Simulation summary

1. orthorhombic RhRu5Y6 (Immm, no. 71): r²SCAN reflectance at 450 nm 35 %, reflectance at 550 nm 43 %, reflectance at 633 nm 49 %, reflectance at 650 nm 50 %
2. cubic Co4S8Zn (F-43m, no. 216): r²SCAN reflectance at 450 nm 43 %, reflectance at 550 nm 41 %, reflectance at 633 nm 38 %, reflectance at 650 nm 38 %